Calculations on nitrogen on the oxygen site near the interface of a-HfO2 on a-InGaZn4O7 (within non-crystalline InGaZn4O7, 2.7 Å from interface no. 1) with TASK (remark: one site in one model; includes a wider rearrangement of the stack; an unsure charge correction; its depth differs with its charge; the same calculation in HSE06 missed its lab check) yield a thermodynamic transition level ε(+4/0) relative to the valence band maximum of amorphous InGaZn4O7 of 1.06 eV and a thermodynamic transition level ε(+4/-1) relative to the valence band maximum of amorphous InGaZn4O7 of 1.08 eV.
Calculations on O interstitial near the amorphous Al2O3/amorphous InGaZn4O7 interface (0.1 Å deep in the amorphous Al2O3 measured from interface #1, number of bonds: 2 to O for charge +2 e, 2 to Al and 3 to Zn for charge -2 e) with TASK (remark: one site in one model; a metastable level in HSE06; the glass itself may hold the carrier; includes a wider rearrangement of the stack; the defect moves or rebonds away from this site; not converged with the cell's size; the same calculation in HSE06 missed its lab check) yield a thermodynamic transition level ε(-1/-2) relative to the valence band maximum of amorphous InGaZn4O7 of 0.53 eV.